First-principles data

With DD-PBE0 on HSE06 geometries, we obtain for interstitial Tc in diamond cubic Si in Fd-3m (charge 0, spin 1/2, about D2d symmetry, nucleus: Si with 4 Si at 2.36 Å, 6.08 Å from the atom with the most spin, mean of 8 alike) (remark: sensitive to the k-mesh; the isotropic part lacks core polarization) an isotropic HFCC of ²⁹Si of -4.68 MHz and a ²⁹Si anisotropic HFCC A_aniso (A∥ = A_iso + 2A_aniso) of -0.60 MHz.